Simulation summary

Fe<sub>2</sub>Co<sub>3</sub> (I4/mmm) | OFR2 | calculated E<sub>gap</sub>: 0.0 eV
FeCo<sub>4</sub>Ga (C2/m) | r²SCAN | mass density: 8.71 g cm⁻³ | energy relative to competing phases: 57 meV/atom | cohesive energy (E<sub>coh</sub>): 4.52 eV/atom | N(E<sub>F</sub>): 0.68 per eV per atom
Ag2MgSnSe4 (P-42m), (001) surface | r²SCAN | surface energy per unit area: 0.2 J/m2
CuZn<sub>2</sub>AlTe<sub>4</sub> (I-42m) | derived from DFT (r2SCAN) | energy gap E<sub>g</sub> of the r²SCAN calculation used as input to G₀W₀: 1.72 eV
half-Heusler VRuSb (311) | r²SCAN (remark: may be polar) | surface energy per unit area: 1.7 J/m2
Cu<sub>5</sub>V<sub>2</sub>O<sub>10</sub> (P-1) | r2SCAN+U | mass density: 4.88 g cm⁻³ | energy relative to competing phases: 12 meV/atom; vs experimental value: Cu5V2O10 (stoiberite, P21/c): density = 4.96 g/cm³ (calculated from X-ray cell)
FeZn (P4/mmm) | r²SCAN | volume per atom: 13 Å³/atom
Zn5TeSe4 (I-4m2) | G0W0 with spin-orbit coupling | calculated E<sub>gap</sub>: 2.2 eV